| Formula | Symmetry | System | Method | Remark | Result |
|---|---|---|---|---|---|
| bare anatase TiO2(101) | - | reaction N2H4 → NHNH2* + H* (dissociative adsorption), 1.16 nm² cell | r²SCAN+rVV10 | - | change in the cell's outward dipole (with the products adsorbed, from the surface before the step) 0.69 e Å |
| amorphous In-Ga oxide (In:Ga = 1:1) | - | O atom (bonded to 3 In; 3.29 Å from the defect) at an O vacancy holding two H (charge +2; as one H on metal and a hydroxyl; the missing O was bonded to 3 In and 1 Ga; nearest metals In at 2.0 Å, In at 2.2 Å, Ga at 2.4 Å, In at 2.8 Å and In at 3.8 Å) | HSE06 on r²SCAN geometries | such values missed their lab check; a learned potential made the glass | quadrupole coupling C_Q of ¹⁷O 5.29 MHz |
| amorphous In-Ga-O with In:Ga = 1:5 | - | O atom (bonded to 3 Ga; to 1 In and 3 Ga without the defect; 3.42 Å from the defect) at an O vacancy with two H 4.2 and 7.2 Å away (charge +2; as one H on metal and a hydroxyl; the missing O was bonded to 3 Ga; the metals nearest to the vacant site are Ga at 1.9 Å, Ga at 2.2 Å, Ga at 2.3 Å, Ga at 3.0 Å and Ga at 3.0 Å) | r²SCAN | not checked against measurements; a learned potential made the glass; without the cell's charged background, about 0.2 eV higher per unit of positive charge; with the core hole its sign may differ | initial-state O 1s binding-energy shift (relative to its element's mean in the defect-free film) 0.49 eV; initial-state O 1s binding-energy shift (relative to the same atom without the defect) 0.05 eV |
| MgZnO2 | Pmc21 | Al on Zn's site, an ordered alloy, in the growth that favours it most, with chemical potentials relative to the elements of -3.57 eV for Al and 0 eV for Zn | r²SCAN with HSE06 band edges | the host itself is unstable; the chemical potentials are unsure; not checked against measurements | formation energy with Fermi level at valence band top (charge +1) -2.85 eV; formation energy with Fermi level in mid gap -0.91 eV |
| a-InGaZnO (In:Ga:Zn = 2:3:1) | - | In atom (bonded to 5 O; 3.46 Å from the defect) at an O vacancy holding one H (charge +1; as H on metal; the missing O was bonded to 1 In and 2 Ga; nearest metals Ga at 1.6 Å, In at 2.5 Å, Ga at 2.8 Å, Ga at 2.8 Å and In at 3.2 Å) | r²SCAN | not checked against measurements; a learned potential made the glass; includes a lasting rearrangement of the glass; without the cell's charged background, about 0.2 eV higher per unit of positive charge; with the core hole its sign may differ | initial-state In 1s binding-energy shift (relative to its element's mean in the defect-free film) 0.36 eV; initial-state In 1s binding-energy shift (relative to the same atom without the defect) -0.03 eV |
| (111)-oriented aluminum with 4.8 × 10¹⁴ chlorine atoms/cm² added to its bare surface | - | recoil ejection of AlCl from the surface, kick along the outward normal to the group fragment of 1 Al and 1 Cl as a whole, which has 3 Al-Cl bonds to the surface and whose Al lies 2.08 Å below the highest atom, 0.83 nm² cell at 0 K, one trajectory after a recoil of 6.75 eV, the departing fragment being the kicked atoms with any ligands that hung on them, less any that have broken away | r²SCAN molecular dynamics | - | force pulling the departing fragment back (at 12.98 fs) 4.07 eV/Å; force pulling the departing fragment back (at 25.93 fs) 4.77 eV/Å; force pulling the departing fragment back (at 45.68 fs) 4.91 eV/Å; force pulling the departing fragment back (at 207.19 fs) 0.38 eV/Å; force pulling the departing fragment back (at 225.35 fs) 3.63 eV/Å; force pulling the departing fragment back (at 275.06 fs) -0.69 eV/Å |
| α-cristobalite SiO2(101) surface with 4.9 single silanol groups per nm² | - | band of the rock of CH3 bonded to Si (mixed with the antisymmetric Si-C stretch of CH3 bonded to Si; the 2nd highest in wavenumber of 3 such; 2 modes per cell) at the reacting site before the step O-SiMe3* + InMe3 → O-InMe2* + SiMe4 (earlier: SiMe3(NMe2) binds at O-H and loses NMe2 as HNMe2), 1.6 nm² cell | r²SCAN+rVV10 | not checked against measurements | infrared intensity (per cell, field normal to the surface) 0.0 km/mol |
| a 4-atom Co cluster on bare GaN(10-10) | - | lowest form found, unreacted with the surface | HSE06+D3(BJ)//r²SCAN+rVV10 | the same calculation in r2SCAN+rVV10 missed its lab check; the flat form isn't level | binding energy per atom against free atoms (positive if bound) 2.71 eV; energy to split into adsorbed clusters of 2 and 2 atoms 1.23 eV |
| 4H-SiC | - | P_C-P_Si associate, 4H polytype, charge +1, spin 1/2, on the hexagonal site of C and the quasi-cubic site of Si, about Cs symmetry, nucleus: C with 4 Si at 1.88 to 1.89 Å, 4.49 Å from the atom with the most spin, mean of 2 alike | r²SCAN on HSE06 geometries | this charge is never the stable one | net spin on the atom (in its Voronoi cell) 0.010 electrons |
| β-Si3N4(0001) with 6.0 NH2 and 6.0 NH per nm² | - | band of the rock of NH2 bonded to Si (mixed with the antisymmetric Si-N stretch of NH bonded to two Si; 4 modes per cell) at the reacting site before the step N-H* + HfCl4 → N-HfCl3* + HCl, 1.5 nm² cell | rev-vdW-DF2 | not checked against measurements; less sure, as it couples to atoms that were held | infrared intensity (per cell, field normal to the surface) 9.9 km/mol |
| a-InGaZnO (In:Ga:Zn = 2:1:3) | - | In atom (bonded to 6 O; 2.81 Å from the defect) at interstitial H (charge -1; as a hydroxyl; nearest metals Zn at 2.3 Å, Zn at 2.4 Å, Zn at 2.5 Å, Zn at 2.6 Å and In at 2.8 Å) | r²SCAN | not checked against measurements; a learned potential made the glass; metals trap two of the electrons, and in HSE06 such forms are almost never as stable as charge +1; includes a lasting rearrangement of the glass; without the cell's charged background, about 0.2 eV higher per unit of positive charge; with the core hole its sign may differ | initial-state In 1s binding-energy shift (relative to its element's mean in the defect-free film) -0.15 eV; initial-state In 1s binding-energy shift (relative to the same atom without the defect) -0.04 eV |
| bare Ru(0001) | - | band of the antisymmetric Ru-C stretch of CH2 bonded to three Ru (the lower in wavenumber of 2 such; one mode per cell) at the reacting site after the step Me* → CH2* + H* (earlier: Me is adsorbed alone), 1.0 nm² cell | rev-vdW-DF2 | the product may have lower forms | mean length of the stretching bonds 2.148 Å |
| Mo | Im-3m | ordered alloy with V on 1 of 16 Mo sites, neutral Mo15V cell of symmetry Pm-3m, in tension along [100], other stresses relaxed | r²SCAN | - | volume change (at 1% tensile strain) 0.5 %; volume change (at 2.5% tensile strain) 1.2 %; volume change (at 5% tensile strain) 2.5 %; volume change (at 7.5% tensile strain) 3.7 %; volume change (at 10% tensile strain) 4.7 %; volume change (at 12.5% tensile strain) 5.3 % |
| gaseous Sc(NH2)(OiPr)2 | - | name: amidodiisopropoxoscandium | ωB97M-V//ωB97X-D3(BJ) | - | N 2p share of the orbital emptied by vertical ionization 88 %; Sc 3d share of the orbital emptied by vertical ionization 9 %; root-mean-square radius of the orbital emptied by vertical ionization 1.2 Å |
| SnO2 (space group P42/mnm) with 2.08% of the Sn atoms replaced by Pb (5.7×10²⁰ cm⁻³) | - | periodic array of neutral dopants, at the undoped r2SCAN lattice, no spin-orbit coupling | r²SCAN | the same calculation in HSE06 missed its lab check | calculated change in the band gap on doping (between the host-like band edges) -0.061 eV |
| ordered Hf0.5Zr0.5O2 | Pc, monoclinic | Ga_Hf-N_O associate, polar orthorhombic phase, Hf and Zr in alternate (001) planes, charge +3, spin 1/2, on the O site with 1 Hf and 2 Zr at a mean 2.11 Å, about C1 symmetry, nucleus: Ga with 4 O at 1.84 to 1.97 Å and 1 N at 1.93 Å, part of the defect, 1.93 Å from the atom with the most spin | DD-PBE0 on HSE06 geometries | - | quadrupole coupling eQVzz/h of ⁶⁹Ga -32.9 MHz; net spin on the atom (in its Voronoi cell) 0.024 electrons |
| bare tetragonal SrTiO3(001), SrO-ended | - | ordered monolayer of the carboxylic acid C7H6O2 (R-COOH → RCOO* + H*, R = phenyl, H* on a surface anion), 4.95 molecules per nm², 3 per cell | rev-vdW-DF2 | this kind of calculation missed its lab check | monolayer thickness (from the uncoated surface's top atom to the molecules', not counting H) 6.8 Å |
| InP(110) + 10.9 Cl/nm² (adsorbed on the bare surface) | - | reaction 1/2 Cl2(g) → Cl(surface), 1.47 nm² cell | RPBE//r²SCAN+rVV10 | r2SCAN+rVV10 missed its lab check on metals; a rebuilt layer, which a real surface needn't reach | mean reaction energy (from zero up to this coverage) -1.30 eV; mean reaction energy (from 8.2 per nm² up to this coverage) -1.17 eV |
| a-InGaZnO (In:Ga:Zn = 3:2:1) | - | O atom (bonded to 1 In and 2 Ga; to 2 In and 2 Ga without the defect; 2.59 Å from the defect) at interstitial H (charge -1; as a hydroxyl; nearest metals Ga at 2.3 Å, Ga at 2.5 Å, In at 2.6 Å, In at 3.1 Å and In at 3.2 Å) | HSE06 on r²SCAN geometries | such values missed their lab check; a learned potential made the glass; metals trap two of the electrons, and in HSE06 such forms are almost never as stable as charge +1; includes a lasting rearrangement of the glass | quadrupole coupling C_Q of ¹⁷O 5.68 MHz |
| the reaction Si2Cl6* → 2 SiCl3* on Si-terminated NiSi2(111) precovered with 7.8 Cl per nm² | - | 1.15 nm² cell | r²SCAN+rVV10//rev-vdW-DF2 | the same calculation in rev-vdW-DF2 missed its lab check on clean surfaces' barriers; only an estimate, as no saddle converged | activation barrier from the adsorbed reactant 3.04 eV; energy of the transition state relative to the gas-phase reactant 2.66 eV |
| NH2O⁻ attack on GeH3-H in water leading to Ge–H cleavage | - | 3 further explicit waters, etchant at 1 mol/L, direct path with no adduct | ωB97M-V/SMD//B3LYP-D4 | this method missed its lab check; the change with temperature is unreliable; a lower path may exist; ωB97M-V's barriers for Ge and SiGe are far above those from measured etch rates | Gibbs energy barrier at 80 °C (largest rise from the reactants or any minimum reached first) 124.2 kJ/mol; log10 of the Eyring rate per bond in s⁻¹ (80 °C, 1 mol/L of etchant) -5.5 |
| h-BN | - | Al_B-N_B associate, at the measured lattice, charge +1, spin 1/2, about C1 symmetry, nucleus: N with 1 N at 1.38 Å and 2 B at 1.46 to 1.48 Å, 1.38 Å from the atom with the most spin | r²SCAN on HSE06 geometries | in a test radical the isotropic part was over 25% off the all-electron value | isotropic ¹⁴N hyperfine coupling a 4.65 MHz; axial ¹⁴N hyperfine coupling b (A∥ = a + 2b) 6.06 MHz |
| Pca2₁ HfO2 with 6.25% Er on cation sites, compensated by vacancies on 1.56% of O sites | - | (111) film at +2% biaxial strain, one quasi-random Hf30Er2O63 cell, uniform polarization reversal with oxygen crossing the cation planes, through Pbcm | r²SCAN | not checked against measurements | switching barrier 187.3 meV per formula unit; energy of the reversed state relative to the start, with the dopants left in place -2.5 meV per formula unit; spontaneous polarization (half the charge switched along c) 71.9 μC/cm² |
| amorphous In-Ga-O with In:Ga = 1:2 | - | H atom (of a hydroxyl; nearest O at 0.976 and 2.57 Å; its O has Ga at 2.10 Å (which has 5 O), In at 2.18 Å (5 O), In at 2.32 Å (6 O)) at interstitial H (charge -1; as a hydroxyl; nearest metals Ga at 2.5 Å, Ga at 2.6 Å, In at 2.6 Å, Ga at 2.8 Å and In at 2.8 Å) | LAK on r²SCAN geometries | such values missed their lab check, which had only other elements; a learned potential made the glass; metals trap two of the electrons, and in HSE06 such forms are almost never as stable as charge +1; includes a lasting rearrangement of the glass | quadrupole coupling C_Q of ²H 0.269 MHz; field-gradient asymmetry η 0.05 |
| bromine-modified reconstructed m-HfO2(001), with O replaced by 2 Br (0.9 per 100 Å²) | - | recoil ejection of Br from the surface, kick along the outward normal to the Br atom, which has 3 Br-Hf bonds to the surface and lies 0.69 Å below the highest atom, 1.06 nm² cell at 0 K | r²SCAN | not checked against measurements | frozen-atom removal energy (to take neutral Br far away with every atom frozen) 5.53 eV |
| amorphous Ga-Zn-O with Ga:Zn = 1:2 | - | Zn atom (bonded to 4 O at 1.93 to 1.99 Å), defect-free, quenched sample 3 | LAK on r²SCAN geometries | such values missed their lab check; a learned potential made the glass | quadrupole coupling C_Q of ⁶⁷Zn -16.6 MHz |
| gas-phase dissociative electron attachment e⁻ + Co(NH2)(cod) → Co(NH2)⁻ + cod | - | cod: 1,5-cyclooctadiene | B2GP-PLYP-D3(BJ)//ωB97X-D3(BJ) | not checked against measurements; spin-contaminated | thermochemical threshold energy at 0 K 0.89 eV |
| gaseous P(OH)3 | - | name: trihydroxyphosphine | binary-encounter-Bethe (BEB) theory on G0W0 levels//ωB97X-D3(BJ) | this method missed its lab check | peak total electron-impact ionization cross section 9.01 Å² |
| gas-phase reaction W(CH3)4(NH2)2 + NH3 → W(CH3)3(NH2)3 + CH4 | - | - | transition-state theory with Eckart tunneling on ωB97M-V//ωB97X-D3(BJ) | this method missed its lab check on rates | log10 of the rate constant in cm³ molecule⁻¹ s⁻¹ (100 °C, high-pressure limit) -23.1; log10 of the rate constant in cm³ molecule⁻¹ s⁻¹ (200 °C, high-pressure limit) -21.4; log10 of the rate constant in cm³ molecule⁻¹ s⁻¹ (300 °C, high-pressure limit) -20.1; log10 of the rate constant in cm³ molecule⁻¹ s⁻¹ (400 °C, high-pressure limit) -19.2 |
| diffusion of B along the fcc Cu Σ5 (310)[001] symmetric tilt GB | - | - | GGA-PBEsol | the same calculation in r2SCAN missed its lab check | migration barrier of the interstitial B (along [001]) 1.09 eV; migration barrier of the interstitial B (along [1-30]) 1.66 eV |
| reaction AlH3(N(CH3)3)* → AlH3* + N(CH3)3* on Al/Co-terminated CoAl(110) precovered with 6.6 Cl per nm² | - | 0.91 nm² cell | rev-vdW-DF2 | this method missed its lab check on clean surfaces' barriers; no saddle was found on the path | energy of the proposed path's top relative to the gas-phase reactant -1.78 eV |
| amorphous In-Ga-O with In:Ga = 2:1 | - | O atom (bonded to 3 In and 1 Ga; 3.10 Å from the defect) at interstitial H (charge -1; as a hydroxyl; nearest metals Ga at 2.4 Å, In at 2.5 Å, In at 2.7 Å, In at 2.9 Å and In at 3.0 Å) | r²SCAN | not checked against measurements; a learned potential made the glass; the structure isn't a minimum in HSE06; it may ionize in a larger cell; metals trap two of the electrons, and in HSE06 such forms are almost never as stable as charge +1; without the cell's charged background, about 0.2 eV higher per unit of positive charge; with the core hole its sign may differ | initial-state O 1s binding-energy shift (relative to its element's mean in the defect-free film) 0.22 eV; initial-state O 1s binding-energy shift (relative to the same atom without the defect) 0.01 eV |